Computed values

* a-In–Ga–Zn–O with cation ratio In:Ga:Zn = 1:1:2, O atom (bonded to 2 In and 2 Zn at 1.94 to 2.24 Å), defect-free, quenched sample 5: r2SCAN (remark: such values missed their lab check; a learned potential made the glass) ¹⁷O NMR quadrupolar coupling parameter C_Q 3.02 MHz, quadrupole asymmetry parameter η 0.10